* Si (silicon), Ga-H pair (Ga_Si–Hᵢ), defect charge 0, Cs point symmetry: DFT (r2SCAN) bond length r(H–Si) at the defect centre (64-site cell, one-point Brillouin-zone sampling) 1.508 angstrom, total spin magnetic moment 0 μ_B
* 4H-silicon carbide, Si-H pair (Si_C–Hᵢ), 4H, q = +1, Cs symmetry: PBEsol at r2SCAN's lattice shortest H–Si bond length at the defect 1.507 angstrom